Computed values

formula  symmetry  system  theory  result
Pd₃SeS₃Te₂  P3m1  with the lattice vectors of Pt₃SeS₃Te₂  r²SCAN+D3(BJ)  average nearest-neighbour interatomic distance 2.517 angstrom; average of the 6 shortest interatomic distances from the Pd site 2.531 angstrom
Ca₈Li₆AlCd  Cmmm  with the lattice vectors of Ca₈Zn₆AlCd  r2SCAN  average nearest-neighbour interatomic distance 3.161 angstrom; average of the 8 shortest interatomic distances from the Li site 3.207 angstrom
Mg₃HfTi₂Ag₆  Cmmm  with the lattice vectors of Mg₃HfTi₂Pd₆  r2SCAN  average nearest-neighbour interatomic distance 2.749 angstrom; average Ag-site bond length (first coordination sphere) 2.941 angstrom
Hf₂PdN  Cmcm  +3% uniaxial deformation along [100], cell otherwise fixed  r2SCAN  average nearest-neighbour interatomic distance 2.380 angstrom; distance from palladium to the closest atom in its first coordination shell 2.705 angstrom; longest Pd–neighbour distance in the first coordination sphere 3.402 angstrom